First-principles data

crystal; space group; theory; remark; result
CrMn2Ir; Fm-3m, no. 225; LDA (VWN); doubtful; magnetization M 1.22 μB/atom
KBiF6; R-3, no. 148; GGA-PBEsol; -; lowest Γ-point phonon frequency excluding acoustic modes (imaginary reported as negative) 63.66 cm-1
BaSb3; P21/c, no. 14; GGA-PBEsol; -; formation energy per atom -0.47 eV atom⁻¹
Mn5Fe2Co3; P4/mmm, no. 123; GGA-PBEsol; -; magnetization M 1.78 μB/atom